DFT results

Task: estimate the RPBE result for threefold-coordinated Si atom bonded to two Si and one O, close to the HfSiO4/Si(001) interface (0.7 Å into the Si from interface 1, the upper (001) face of Si against HfSiO4, total charge 0, reaction: Si-H + HF → Si-F + H2) (remark: one path at one site in one model; not checked against measurements).
Answer: initial-state energy E_IS referenced to the isolated neutral passivated dangling bond and HF(g) 0.67 eV, energy at the top of the reaction barrier, taking the isolated uncharged passivated site plus HF in vacuum as zero 1.07 eV, E_final − [E(isolated neutral passivated site) + E(HF, gas)] -0.37 eV and ΔE(∞), reactants and products each at infinite separation -0.98 eV

Q: What does HSE06 give for a Ge•(O₂Ge) dangling bond near the Ge(001)/GeO2 boundary in interface model 2 (1.1 Å into the amorphous GeO2 from interface 1, total charge 0, reaction: Ge-H + HF → Ge-F + H2) (remark: one path at one site in one model; not checked against measurements)?
A: The initial-state energy E_IS referenced to the isolated neutral passivated dangling bond and HF(g) is -0.07 eV, the energy at the top of the reaction barrier, taking the isolated uncharged passivated site plus HF in vacuum as zero is 1.63 eV, the E_final − [E(isolated neutral passivated site) + E(HF, gas)] is 0.34 eV and the ΔE(∞), reactants and products each at infinite separation is -0.32 eV.